Simulation summary

When Y2Ni2O7 [Fd-3m] is calculated with B3LYP, the formation energy per atom is -2.2 eV/atom.

We ran r2SCAN on Na2CaOsN4 [I-42m] and found that its formation energy per atom is -0.4 eV/atom.

We ran r2SCAN+rVV10 on Lu3RhS6 [Fdd2] and found that its formation energy per atom is -1.8 eV/atom.

When W3MoAs8Te8 [R3m] is calculated with optB86b-vdW, the formation energy per atom is 0.0 eV/atom.

We ran r2SCAN+rVV10 on α-Ag3VO4 and found that its formation energy per atom is -1.3 eV/atom.

When TiMoCo2Si2 [Pmn21] is calculated with r2SCAN, the formation energy per atom is -0.6 eV/atom.

We ran r2SCANh on Lu2Se3 [R-3c] and found that its formation energy per atom is -2.1 eV/atom.

When CdAl2S4 [Pnma] is calculated with HSE06+D3, the formation energy per atom is -1.1 eV/atom.